Formula	System	Method	Remark	Result
amorphous Ta₂O₅ slab terminated with OH at an areal density of 4.7 nm⁻²	etch step *Ta + *OH + HF(g) + NH3(g) → *Ta-F + H2O(g) + NH3(g) (HF turning OH into H2O, with NH3 as the proton's relay), at a site with one Ta that starts bonded to O at 1.88, O at 1.89, O at 1.90, O at 1.91 and O at 2.05 Å, 1.27 nm² cell	HSE06-D3(BJ)//r²SCAN+rVV10	one patch of a glass that a learned potential made; the surface is metastable, as it has a lower form	calculated Eg of the thin slab before reaction, surface states included 4.80 eV; vacuum-referenced highest occupied eigenvalue of the slab prior to the step -7.42 eV; vacuum-aligned LUMO level of the starting slab -2.62 eV; calculated thin-slab band gap including surface states after the reaction step and removal of any gaseous product 4.78 eV; position of the slab's highest occupied electronic level after the step and loss of any gaseous product (vacuum level set to zero) -7.83 eV; bottom of the slab's unoccupied states relative to vacuum at the end of the step, with any evolved gas removed -3.05 eV
surface reaction CH₃CH₂I_ads → CH₃CHI_ads + H_ads on Ru(0001) with 4.9 × 10¹⁴ cm⁻² of preadsorbed I	surface cell area 1.02 nm²	rev-vdW-DF2	this method missed its lab check on clean surfaces' barriers; the clean surface's value is doubtful	change in apparent activation energy relative to the clean surface, both measured from the gas phase 1.57 eV